Calculations on tetragonal Lu2NBi in P4/nmm with MACE-MPA-0 (machine-learned potential) (remark: doubtful: the cell is unstable against strain in DFT) yield a C11 of 84.18 GPa, a C12 of 119.2 GPa, a C13 of 5.89 GPa, a C33 of 121.1 GPa and a C44 of 9.29 GPa. Calculations on CdIr2Ga2 in P4/mbm with PET-MAD-S 1.6 (machine-learned potential) yield a C11 of 104.5 GPa, a C12 of 276.4 GPa, a C13 of 106.6 GPa, a C33 of 363.7 GPa and a C44 of 57.83 GPa.